Relaxed structures from a DFT study of these cases:
- a 2-atom In cluster on monolayer 1T-SnS2
- a single In adatom on monolayer 1T-SnS2
- a 3-atom In cluster on monolayer 1T-SnS2
- a 4-atom In cluster on monolayer 1T-SnS2
- a 5-atom In cluster on monolayer 1T-SnS2
- a 6-atom In cluster on monolayer 1T-SnS2

They can include metastable forms and reference structures, such as a clean host or a free molecule. Learned potentials proposed many of the starting structures, and made any amorphous part.

A slab (In5S32Sn16), relaxed in PBEsol:
53
Lattice="14.5828 0 0 7.2914 12.629 0 0 0 21.3437" pbc="T T F"
S 14.633 8.442 1.556
S 10.822 8.329 1.833
S 12.635 5.16 1.903
S 16.546 5.166 1.917
S 18.338 8.357 1.914
S 16.415 11.716 1.944
S 12.742 11.755 1.937
S 3.652 2.113 2.048
S 7.296 2.141 2.049
S 10.927 2.104 2.047
S 5.486 5.236 2.024
S 9.083 5.253 2.043
S 7.249 8.396 1.992
S 9.12 11.628 2.026
S 14.586 2.122 2.068
S 20.056 11.568 2.086
Sn 14.586 6.338 3.1
Sn 12.801 9.445 3.072
Sn 16.383 9.463 3.132
Sn 9.114 9.447 3.328
Sn 10.94 6.292 3.45
Sn 3.662 0.043 3.519
Sn 7.288 0.043 3.494
Sn 10.917 0.03 3.523
Sn 14.587 0.036 3.537
Sn 1.859 3.166 3.515
Sn 5.476 3.159 3.541
Sn 9.107 3.166 3.541
Sn 12.724 3.16 3.514
Sn 3.669 6.286 3.466
Sn 7.268 6.289 3.505
Sn 5.455 9.425 3.483
S 16.39 7.386 4.933
S 1.846 1.064 5.011
S 5.478 1.059 5.021
S 9.096 1.063 5.012
S 12.742 1.061 5.011
S 3.658 4.229 5.005
S 7.285 4.222 5.019
S 10.923 4.227 4.999
S 14.588 4.192 4.986
S 5.466 7.347 4.983
S 12.785 7.346 4.986
S 9.104 7.39 4.962
S 7.317 10.483 4.97
S 10.889 10.495 4.994
S 14.607 10.5 4.957
S 18.218 10.503 4.971
In 14.575 6.243 6.704
In 12.754 9.439 6.685
In 16.436 9.455 6.731
In 9.063 9.459 6.959
In 14.561 8.354 8.988

A slab (In5S32Sn16), relaxed in rev-vdW-DF2:
53
Lattice="14.7316 0 0 7.3658 12.7579 0 0 0 21.5616" pbc="T T F"
S 14.794 8.531 1.544
S 10.918 8.406 1.848
S 12.753 5.213 1.917
S 16.726 5.213 1.939
S 18.524 8.43 1.926
S 7.329 8.47 2.008
S 9.223 11.743 2.049
S 16.578 11.84 1.963
S 12.872 11.893 1.966
S 3.701 2.134 2.084
S 11.032 2.132 2.064
S 7.368 2.165 2.091
S 14.732 2.152 2.081
S 5.542 5.285 2.064
S 9.174 5.306 2.083
S 20.259 11.691 2.09
Sn 14.734 6.407 3.118
Sn 12.937 9.537 3.082
Sn 16.548 9.556 3.151
Sn 9.207 9.539 3.357
Sn 7.365 0.041 3.541
Sn 11.029 0.035 3.543
Sn 1.878 3.197 3.545
Sn 12.85 3.196 3.54
Sn 3.703 6.35 3.511
Sn 11.056 6.358 3.495
Sn 5.51 9.52 3.488
Sn 3.7 0.042 3.563
Sn 14.734 0.04 3.552
Sn 5.535 3.192 3.599
Sn 9.2 3.199 3.59
Sn 7.341 6.351 3.552
S 12.875 1.069 5.044
S 14.736 4.2 5.03
S 5.523 7.441 5.03
S 9.19 7.469 5.017
S 16.57 7.467 5.002
S 7.372 10.597 4.988
S 14.779 10.617 5.025
S 18.434 10.624 4.994
S 1.855 1.073 5.056
S 5.532 1.064 5.084
S 9.199 1.072 5.067
S 3.686 4.267 5.063
S 7.364 4.267 5.09
S 11.036 4.263 5.057
S 12.902 7.411 5.08
S 10.965 10.611 5.055
In 14.729 6.27 6.78
In 12.879 9.567 6.751
In 16.658 9.576 6.812
In 9.081 9.579 7.065
In 14.715 8.445 9.1

A slab (In6S32Sn16), relaxed in r2SCAN+rVV10:
54
Lattice="14.6212 0 0 7.3106 12.6623 0 0 0 21.4" pbc="T T F"
S 16.51 5.311 1.668
S 3.76 2.007 1.923
S 14.529 2.036 1.889
S 12.683 5.234 1.889
S 14.583 8.584 1.922
S 7.341 2.116 2.028
S 10.976 2.117 1.972
S 5.54 5.26 2.014
S 9.131 5.273 2.009
S 7.3 8.435 2.023
S 10.976 8.422 2.039
S 18.291 8.499 2.014
S 9.127 11.626 2.038
S 12.796 11.608 2.021
S 16.469 11.631 2.027
S 20.098 11.603 2.008
Sn 16.448 3.181 3.138
Sn 14.634 6.323 3.137
Sn 14.594 0.039 3.442
Sn 7.326 6.31 3.42
Sn 10.986 6.289 3.443
Sn 18.194 6.284 3.383
Sn 20.093 9.521 3.42
Sn 7.319 0.005 3.51
Sn 10.96 0.058 3.453
Sn 5.484 3.118 3.472
Sn 9.185 3.132 3.453
Sn 12.8 3.169 3.465
Sn 9.165 9.512 3.473
Sn 12.806 9.537 3.492
Sn 16.409 9.522 3.471
Sn 11.008 12.653 3.492
S 12.779 1.041 4.949
S 10.946 4.215 4.95
S 1.811 0.924 4.992
S 5.512 1.034 4.994
S 9.169 1.073 4.972
S 7.335 4.229 4.971
S 9.098 7.356 4.965
S 12.672 7.438 4.992
S 7.264 10.533 4.964
S 10.983 10.562 4.976
S 14.618 10.587 4.993
S 18.296 10.569 4.97
S 14.584 4.2 5.087
S 5.554 7.428 5.09
S 3.721 4.155 5.179
S 16.424 7.477 5.177
In 1.75 2.927 6.727
In 14.38 6.385 6.728
In 5.618 5.172 6.936
In 18.252 8.61 6.936
In 7.375 8.478 7.008
In 17.095 5.644 7.878

A slab (In6S32Sn16), relaxed in r2SCAN+rVV10:
54
Lattice="14.6212 0 0 7.3106 12.6623 0 0 0 21.4" pbc="T T F"
S 12.82 5.087 1.816
S 3.649 2.108 1.938
S 7.368 2.059 1.938
S 10.935 8.582 1.936
S 10.938 2.048 1.954
S 14.661 2.071 1.966
S 9.02 5.231 1.971
S 16.521 5.258 2.009
S 5.459 5.385 1.976
S 18.267 8.438 2.027
S 7.279 8.457 2.006
S 14.63 8.534 1.963
S 9.145 11.638 2.002
S 12.805 11.606 2.04
S 16.439 11.615 2.012
S 20.097 11.588 1.997
Sn 12.79 3.086 3.313
Sn 10.974 6.308 3.276
Sn 14.581 6.309 3.332
Sn 3.674 0.059 3.449
Sn 1.874 3.143 3.405
Sn 5.517 3.143 3.393
Sn 9.125 3.122 3.412
Sn 7.262 6.348 3.436
Sn 9.108 9.539 3.402
Sn 12.793 9.494 3.436
Sn 16.462 9.528 3.448
Sn 7.321 0.035 3.465
Sn 3.686 6.351 3.475
Sn 20.091 9.516 3.507
Sn 18.28 12.639 3.475
Sn 7.305 12.65 3.469
S 9.128 1.04 4.938
S 1.868 1.089 4.924
S 12.799 1.055 4.908
S 5.506 1.002 4.955
S 10.972 4.037 5.043
S 3.593 4.272 4.989
S 7.379 4.272 5.026
S 5.481 7.381 4.957
S 7.32 10.574 4.952
S 10.925 10.556 4.989
S 14.643 10.57 4.977
S 18.28 10.576 4.975
S 14.586 4.046 5.052
S 16.575 7.447 5.073
S 8.989 7.47 5.06
S 12.822 7.536 5.299
In 9.226 5.295 6.691
In 12.86 5.175 6.76
In 10.844 8.587 6.829
In 16.401 5.28 6.864
In 14.816 8.643 7.028
In 11.075 6.385 9.048

A slab (In6S32Sn16), relaxed in r2SCAN+rVV10:
54
Lattice="14.6212 0 0 7.3106 12.6623 0 0 0 21.4" pbc="T T F"
S 3.457 2.197 1.547
S 12.767 11.369 1.542
S 7.55 2.247 1.646
S 10.914 8.392 1.947
S 14.705 8.417 1.947
S 11.005 2.061 2.029
S 14.556 2.073 2.002
S 5.462 5.341 2.048
S 9.111 5.324 2.007
S 12.811 5.267 1.995
S 16.471 5.342 1.953
S 7.254 8.432 2.103
S 18.295 8.453 2.1
S 9.061 11.596 2.053
S 16.513 11.566 2.077
S 20.109 11.575 2.168
Sn 3.864 0.12 3.112
Sn 7.166 0.124 3.193
Sn 5.517 2.982 3.206
Sn 1.885 3.139 3.204
Sn 12.808 9.529 3.178
Sn 9.118 3.15 3.378
Sn 10.951 6.297 3.429
Sn 14.658 6.344 3.403
Sn 9.13 9.49 3.421
Sn 12.763 3.142 3.481
Sn 3.661 6.329 3.527
Sn 7.272 6.291 3.542
Sn 16.457 9.506 3.533
Sn 14.632 0.027 3.565
Sn 20.074 9.478 3.611
Sn 18.252 12.659 3.591
S 12.802 7.411 4.834
S 10.954 4.226 4.905
S 14.637 4.235 4.859
S 14.503 10.435 4.947
S 12.811 1.054 5.018
S 1.782 1.216 4.991
S 9.199 1.151 4.998
S 3.493 4.218 4.957
S 7.434 4.247 4.989
S 9.145 7.413 4.956
S 16.433 7.384 4.962
S 11.007 10.419 4.982
S 5.475 7.366 5.057
S 7.357 10.547 5.063
S 18.251 10.539 5.075
S 5.521 1.115 6.234
In 16.28 3.298 6.945
In 12.863 9.328 6.908
In 10.717 12.543 6.977
In 5.502 3.684 7.058
In 9.161 9.571 7.119
In 15.03 12.455 7.057

A slab (In6S32Sn16), relaxed in r2SCAN+rVV10:
54
Lattice="14.6212 0 0 7.3106 12.6623 0 0 0 21.4" pbc="T T F"
S 14.609 1.878 1.741
S 12.77 5.405 1.913
S 16.476 5.431 1.904
S 3.77 2.056 1.99
S 10.879 2.066 1.998
S 7.323 2.253 1.964
S 5.494 5.29 2.008
S 9.14 5.289 2.014
S 7.305 8.427 2.004
S 10.975 8.459 2.006
S 14.63 8.461 2.036
S 18.26 8.477 2.027
S 9.177 11.547 1.965
S 12.721 11.555 1.952
S 16.491 11.582 1.971
S 20.054 11.553 1.983
Sn 16.397 3.141 3.242
Sn 12.849 3.146 3.268
Sn 7.311 12.587 3.298
Sn 5.531 3.174 3.446
Sn 14.615 6.337 3.402
Sn 10.956 6.367 3.411
Sn 18.292 6.368 3.4
Sn 10.99 12.619 3.435
Sn 14.601 12.641 3.437
Sn 18.236 12.636 3.446
Sn 9.107 3.176 3.463
Sn 7.316 6.347 3.494
Sn 5.486 9.483 3.495
Sn 9.14 9.477 3.478
Sn 12.799 9.538 3.476
Sn 16.432 9.557 3.487
S 12.76 7.399 4.949
S 7.317 10.555 4.909
S 1.8 0.857 5.026
S 12.862 0.868 5.036
S 7.312 4.222 4.956
S 10.835 4.322 5.029
S 5.474 7.394 4.953
S 9.149 7.398 4.953
S 16.495 7.369 4.983
S 14.619 10.422 5.009
S 10.981 10.548 4.951
S 18.262 10.563 4.964
S 5.361 1.124 5.08
S 9.267 1.131 5.052
S 3.797 4.324 5.051
S 14.561 4.405 5.31
In 14.572 2.053 6.748
In 3.511 2.158 6.673
In 11.095 2.18 6.817
In 16.549 5.381 6.831
In 12.553 5.473 7.019
In 16.376 3.203 9.101

A slab (In6S32Sn16), relaxed in r2SCAN+rVV10:
54
Lattice="14.6212 0 0 7.3106 12.6623 0 0 0 21.4" pbc="T T F"
S 12.812 5.035 1.748
S 7.39 2.051 1.942
S 10.943 8.597 1.905
S 14.644 8.57 1.92
S 10.932 2.05 1.971
S 3.608 2.087 1.963
S 14.668 2.059 1.99
S 9.027 5.22 1.984
S 16.53 5.235 2
S 5.47 5.423 1.954
S 7.299 8.457 2.005
S 18.273 8.457 2.016
S 9.152 11.643 2.025
S 12.785 11.624 2.029
S 16.442 11.62 2.011
S 20.107 11.594 2.01
Sn 11.021 6.307 3.239
Sn 12.794 3.092 3.313
Sn 14.565 6.315 3.282
Sn 1.866 3.14 3.442
Sn 5.505 3.145 3.427
Sn 9.113 3.119 3.428
Sn 7.263 6.337 3.438
Sn 9.121 9.533 3.397
Sn 12.8 9.507 3.401
Sn 16.46 9.531 3.423
Sn 7.306 0.041 3.469
Sn 3.67 0.064 3.478
Sn 3.687 6.341 3.457
Sn 20.098 9.511 3.497
Sn 7.306 12.648 3.5
Sn 18.274 12.643 3.485
S 12.787 1.058 4.917
S 5.485 0.922 5
S 1.842 1.07 4.962
S 9.121 1.054 4.951
S 10.989 4.025 5.031
S 3.534 4.291 5.042
S 5.483 7.384 4.953
S 8.998 7.486 5.044
S 16.583 7.482 5.034
S 10.918 10.537 4.977
S 7.32 10.558 4.956
S 14.65 10.566 4.952
S 18.268 10.564 4.961
S 14.557 4.038 5.053
S 7.431 4.287 5.072
S 12.844 7.581 5.313
In 12.823 5.22 6.735
In 9.27 5.327 6.682
In 16.352 5.325 6.837
In 10.858 8.555 6.829
In 14.859 8.635 7.014
In 11.053 6.382 9.101

A slab (In6S32Sn16), relaxed in r2SCAN+rVV10:
54
Lattice="14.6212 0 0 7.3106 12.6623 0 0 0 21.4" pbc="T T F"
S 5.487 5.049 1.545
S 18.081 8.558 1.545
S 7.506 8.554 1.554
S 3.583 2.092 1.978
S 7.384 2.092 1.979
S 11.015 8.386 1.983
S 14.569 8.388 1.978
S 12.791 11.606 2.021
S 9.114 11.678 1.983
S 16.47 11.68 1.979
S 10.992 2.126 2.132
S 14.594 2.125 2.131
S 9.203 5.237 2.08
S 12.793 5.246 2.132
S 16.385 5.239 2.073
S 20.103 11.682 2.08
Sn 3.84 6.438 3.144
Sn 5.483 3.219 3.211
Sn 7.127 6.434 3.154
Sn 5.48 9.286 3.153
Sn 9.091 9.47 3.22
Sn 16.495 9.47 3.211
Sn 3.618 0.02 3.435
Sn 7.346 0.02 3.433
Sn 12.792 9.454 3.435
Sn 10.982 0.005 3.559
Sn 14.604 0.005 3.561
Sn 9.151 3.176 3.56
Sn 12.794 3.166 3.635
Sn 16.438 3.178 3.555
Sn 10.961 6.314 3.561
Sn 14.626 6.315 3.555
S 5.482 1.067 4.859
S 10.956 10.546 4.864
S 14.631 10.546 4.859
S 1.835 1.053 4.992
S 9.13 1.05 4.991
S 3.75 4.106 4.961
S 7.215 4.101 4.965
S 12.795 7.394 4.992
S 9.193 7.525 4.97
S 16.396 7.526 4.961
S 7.458 10.53 4.969
S 18.125 10.53 4.965
S 12.794 1.033 5.081
S 10.947 4.232 5.081
S 14.645 4.234 5.077
S 5.485 7.387 6.225
In 5.479 2.98 6.943
In 9.298 9.591 6.948
In 16.287 9.586 6.943
In 7.663 6.122 7.059
In 17.925 6.128 7.056
In 20.1 9.906 7.059

A slab (In6S32Sn16), relaxed in r2SCAN+rVV10:
54
Lattice="14.6212 0 0 7.3106 12.6623 0 0 0 21.4" pbc="T T F"
S 8.99 11.708 1.844
S 11.021 8.332 1.899
S 12.905 11.622 1.901
S 7.32 2.121 2.007
S 10.958 2.121 1.981
S 14.594 2.143 1.984
S 3.665 2.207 2.002
S 5.501 5.269 1.991
S 9.142 5.285 1.976
S 12.816 5.256 1.993
S 16.436 5.273 1.98
S 7.26 8.373 1.959
S 14.671 8.404 2.015
S 18.271 8.449 1.968
S 16.463 11.598 1.998
S 20.071 11.614 1.959
Sn 9.16 9.525 3.334
Sn 10.971 0.017 3.419
Sn 14.584 0.025 3.369
Sn 5.493 3.193 3.446
Sn 9.148 3.206 3.447
Sn 16.43 3.195 3.44
Sn 7.306 6.307 3.43
Sn 11.001 6.31 3.412
Sn 18.248 6.344 3.434
Sn 5.492 9.473 3.389
Sn 12.769 9.476 3.409
Sn 16.466 9.462 3.442
Sn 10.949 12.64 3.35
Sn 14.627 12.653 3.4
Sn 12.787 3.172 3.48
Sn 14.645 6.309 3.472
S 9.156 1.039 4.937
S 12.777 1.044 4.909
S 7.298 4.237 4.923
S 10.964 4.218 4.933
S 14.632 4.233 4.95
S 18.262 10.545 4.931
S 3.663 4.197 4.995
S 9.126 7.209 5.045
S 12.787 7.247 5.006
S 5.526 7.392 4.975
S 16.445 7.392 4.962
S 7.131 10.642 5.046
S 14.742 10.613 5.047
S 1.658 1.151 5.065
S 5.634 1.167 5.073
S 11.027 10.488 5.442
In 7.365 8.488 6.837
In 3.627 2.052 6.853
In 8.986 11.673 6.925
In 11.027 8.149 7
In 12.918 11.705 6.984
In 16.546 11.679 6.977

A slab (In6S32Sn16), relaxed in r2SCAN+rVV10:
54
Lattice="14.6212 0 0 7.3106 12.6623 0 0 0 21.4" pbc="T T F"
S 16.45 11.284 1.667
S 7.208 8.403 1.929
S 11.076 8.4 1.934
S 9.139 11.758 1.941
S 3.65 2.103 1.976
S 14.618 2.101 1.984
S 7.346 2.295 1.968
S 10.927 2.291 1.976
S 16.446 5.233 1.988
S 5.491 5.279 2
S 12.782 5.271 2.012
S 14.579 8.361 1.968
S 18.32 8.362 1.964
S 12.755 11.582 2.001
S 20.141 11.582 2.004
S 9.139 5.296 2.083
Sn 16.45 9.405 3.293
Sn 14.772 12.615 3.283
Sn 18.123 12.614 3.291
Sn 5.447 3.168 3.379
Sn 12.825 3.164 3.394
Sn 7.294 6.403 3.441
Sn 5.488 9.477 3.44
Sn 9.141 9.53 3.36
Sn 12.792 9.478 3.445
Sn 10.959 12.659 3.448
Sn 1.826 3.16 3.47
Sn 9.136 3.18 3.527
Sn 3.651 6.305 3.465
Sn 14.624 6.304 3.473
Sn 10.982 6.402 3.451
Sn 7.319 12.656 3.452
S 1.83 1.048 4.925
S 3.669 4.215 4.928
S 14.613 4.213 4.936
S 5.504 7.386 4.942
S 12.777 7.387 4.948
S 16.452 7.36 4.895
S 5.358 1.17 5.006
S 12.917 1.164 5.015
S 7.256 4.285 4.989
S 11.016 4.284 4.996
S 9.138 7.253 5.046
S 14.672 10.305 5.023
S 18.23 10.303 5.024
S 7.155 10.634 5.047
S 11.127 10.638 5.049
S 9.134 1.454 5.592
In 12.983 11.683 6.77
In 19.924 11.663 6.782
In 9.12 5.257 6.919
In 16.451 11.571 6.864
In 6.967 2.324 7.106
In 11.306 2.322 7.104

A slab (In6S32Sn16), relaxed in PBEsol:
54
Lattice="14.5828 0 0 7.2914 12.629 0 0 0 21.3437" pbc="T T F"
S 16.406 11.394 1.806
S 3.624 2.088 1.947
S 14.605 2.087 1.946
S 7.267 2.228 1.901
S 10.961 2.227 1.9
S 5.474 5.285 1.968
S 9.113 5.287 2.028
S 12.754 5.285 1.965
S 16.406 5.252 1.954
S 7.223 8.382 1.962
S 11.004 8.383 1.961
S 14.545 8.395 1.961
S 18.267 8.394 1.963
S 12.679 11.533 1.99
S 20.132 11.532 1.989
S 9.114 11.655 1.966
Sn 5.415 3.171 3.333
Sn 12.815 3.171 3.33
Sn 16.406 9.412 3.32
Sn 14.622 12.615 3.336
Sn 18.189 12.615 3.335
Sn 9.114 3.148 3.399
Sn 16.406 3.165 3.444
Sn 14.592 6.308 3.448
Sn 7.275 6.36 3.45
Sn 10.952 6.36 3.447
Sn 7.323 12.618 3.447
Sn 10.905 12.618 3.448
Sn 18.219 6.308 3.451
Sn 5.494 9.45 3.459
Sn 12.734 9.449 3.457
Sn 9.114 9.475 3.462
S 1.823 1.054 4.932
S 3.657 4.21 4.907
S 14.57 4.21 4.905
S 12.754 7.357 4.948
S 16.404 7.369 4.902
S 5.307 1.188 5.018
S 12.923 1.19 5.016
S 7.217 4.229 4.96
S 11.013 4.23 4.958
S 5.474 7.357 4.951
S 14.617 10.335 5.036
S 18.193 10.335 5.037
S 9.115 7.182 5.073
S 7.147 10.608 5.079
S 11.081 10.608 5.077
S 9.115 1.243 5.357
In 9.118 5.031 6.838
In 12.971 11.704 6.77
In 19.839 11.708 6.768
In 16.405 11.491 6.89
In 7.076 2.205 6.999
In 11.153 2.204 7

A slab (In6S32Sn16), relaxed in rev-vdW-DF2:
54
Lattice="14.7316 0 0 7.3658 12.7579 0 0 0 21.5616" pbc="T T F"
S 7.23 8.427 1.88
S 11.182 8.428 1.878
S 16.573 11.492 1.862
S 9.207 11.857 1.88
S 3.676 2.14 1.989
S 14.739 2.141 1.987
S 7.358 2.267 1.999
S 11.057 2.268 1.998
S 5.513 5.311 2.016
S 12.903 5.311 2.013
S 16.574 5.304 2.019
S 14.72 8.464 2.001
S 18.426 8.464 2.002
S 12.837 11.669 1.995
S 20.309 11.668 1.994
S 9.207 5.303 2.056
Sn 9.207 9.579 3.265
Sn 5.474 3.198 3.43
Sn 12.941 3.198 3.426
Sn 7.348 6.43 3.439
Sn 11.066 6.429 3.436
Sn 5.55 9.545 3.443
Sn 12.864 9.545 3.441
Sn 16.573 9.51 3.395
Sn 7.397 12.748 3.431
Sn 11.017 12.748 3.432
Sn 14.78 12.736 3.429
Sn 18.366 12.736 3.428
Sn 9.207 3.186 3.529
Sn 16.574 3.196 3.51
Sn 14.74 6.37 3.519
Sn 18.407 6.37 3.521
S 1.841 1.032 4.952
S 3.69 4.255 5
S 14.724 4.255 4.998
S 9.207 7.347 5.016
S 5.561 7.447 4.981
S 12.853 7.447 4.978
S 16.573 7.438 4.987
S 7.282 10.681 5.02
S 11.131 10.68 5.019
S 5.339 1.169 5.09
S 13.076 1.171 5.089
S 7.313 4.311 5.053
S 11.102 4.312 5.051
S 14.729 10.419 5.114
S 18.416 10.419 5.115
S 9.208 1.287 5.521
In 12.914 11.702 6.89
In 20.231 11.706 6.888
In 9.213 5.38 6.968
In 16.572 11.525 6.973
In 7.06 2.28 7.102
In 11.354 2.28 7.103

A slab (In6S32Sn16), relaxed in PBEsol:
54
Lattice="14.5828 0 0 7.2914 12.629 0 0 0 21.3437" pbc="T T F"
S 12.777 5.076 1.79
S 7.351 2.065 1.936
S 10.898 2.055 1.939
S 14.616 8.532 1.914
S 10.903 8.553 1.903
S 3.617 2.093 1.954
S 14.628 2.064 1.956
S 9.007 5.213 1.974
S 16.488 5.224 1.986
S 5.459 5.37 1.957
S 7.276 8.427 1.985
S 18.224 8.428 1.998
S 9.133 11.609 1.996
S 12.752 11.588 2.006
S 16.39 11.588 1.986
S 20.051 11.563 1.987
Sn 12.759 3.08 3.296
Sn 10.969 6.298 3.279
Sn 14.551 6.304 3.303
Sn 1.863 3.13 3.431
Sn 5.489 3.132 3.438
Sn 9.09 3.113 3.419
Sn 7.243 6.322 3.436
Sn 9.091 9.514 3.39
Sn 12.765 9.482 3.392
Sn 16.419 9.513 3.417
Sn 7.286 0.039 3.459
Sn 3.66 0.06 3.464
Sn 3.683 6.324 3.454
Sn 20.045 9.487 3.484
Sn 7.287 12.617 3.472
Sn 18.225 12.613 3.462
S 9.1 1.053 4.942
S 12.756 1.059 4.902
S 7.301 10.535 4.948
S 5.47 0.943 4.997
S 1.837 1.064 4.951
S 10.965 4.023 5.022
S 14.52 4.036 5.036
S 3.549 4.267 5.038
S 5.47 7.366 4.957
S 16.542 7.462 5.038
S 10.891 10.51 4.983
S 14.607 10.535 4.962
S 18.22 10.538 4.952
S 7.392 4.262 5.065
S 8.97 7.468 5.051
S 12.809 7.497 5.224
In 12.79 5.205 6.718
In 9.257 5.315 6.657
In 16.276 5.322 6.79
In 10.858 8.495 6.78
In 14.78 8.553 6.963
In 11.042 6.373 9.049

A slab (In6S32Sn16), relaxed in rev-vdW-DF2:
54
Lattice="14.7316 0 0 7.3658 12.7579 0 0 0 21.5616" pbc="T T F"
S 12.906 5.116 1.823
S 3.615 2.089 1.925
S 7.468 2.06 1.909
S 5.513 5.469 1.943
S 11.022 8.646 1.942
S 11.027 2.075 1.973
S 14.764 2.082 1.991
S 9.108 5.275 1.994
S 16.648 5.285 2.006
S 7.355 8.523 2.018
S 18.41 8.522 2.027
S 14.752 8.621 1.954
S 9.213 11.722 2.025
S 12.881 11.696 2.023
S 16.572 11.699 2.01
S 20.258 11.68 2.022
Sn 11.086 6.362 3.342
Sn 9.181 3.144 3.432
Sn 12.891 3.117 3.351
Sn 1.887 3.162 3.444
Sn 5.545 3.155 3.384
Sn 14.695 6.365 3.372
Sn 9.187 9.611 3.434
Sn 12.894 9.581 3.45
Sn 7.362 0.043 3.468
Sn 3.697 0.067 3.476
Sn 3.72 6.387 3.475
Sn 7.315 6.385 3.455
Sn 16.586 9.606 3.454
Sn 20.25 9.586 3.532
Sn 7.361 12.746 3.523
Sn 18.413 12.741 3.508
S 5.528 0.944 5.014
S 1.867 1.082 4.99
S 9.18 1.069 4.978
S 12.885 1.063 4.968
S 3.599 4.302 5.046
S 5.527 7.429 4.997
S 7.375 10.643 5.01
S 10.995 10.637 5.028
S 18.404 10.646 5.012
S 14.765 10.661 5
S 11.053 4.046 5.097
S 14.688 4.054 5.112
S 7.447 4.295 5.075
S 9.042 7.544 5.117
S 16.73 7.541 5.097
S 12.936 7.618 5.399
In 9.273 5.333 6.744
In 12.911 5.215 6.806
In 16.53 5.334 6.906
In 10.904 8.642 6.899
In 15.015 8.741 7.089
In 11.088 6.406 9.202
